inverse weberite ZnFeF$_5$·2H$_2$O
functional: r²SCAN+U
largest sphere-integrated spin magnetic moment: 4.09 μ_B
splitting between spin-up and spin-down bands averaged over the top 1 eV of filled states: 0.037 eV
mean spin splitting ⟨ΔE$_s$⟩ of the empty bands (lowest 1 eV): 0.003 eV
relative energy of the lowest-lying non-altermagnetic spin structure (lowest altermagnet taken as zero): 0.6 meV per magnetic atom
measured: ZnFeF5(H2O)2 (phase not stated): ordered moment = 3.78 μB (for Fe, 1.5 K, Fe3+, neutron powder diffraction)